{"compound": "tetragonal CuSrAsF", "space_group": "No. 129", "method": "GGA-PBEsol", "lowest optical phonon frequency at Γ (imaginary shown as negative) [1/cm]": 53.07}
{"compound": "tetragonal Fe5TaTi4", "space_group": "No. 123", "method": "r2SCAN meta-GGA", "remark": "doubtful", "lowest optical phonon frequency at Γ (imaginary shown as negative) [1/cm]": 65.88}
{"compound": "tetragonal TiSc2As3", "space_group": "No. 139", "method": "GGA-PBEsol", "lowest optical phonon frequency at Γ (imaginary shown as negative) [1/cm]": 93.14}
{"compound": "trigonal BaSrZn2SiSn", "space_group": "No. 156", "method": "GGA-PBEsol", "lowest optical phonon frequency at Γ (imaginary shown as negative) [1/cm]": 59.24}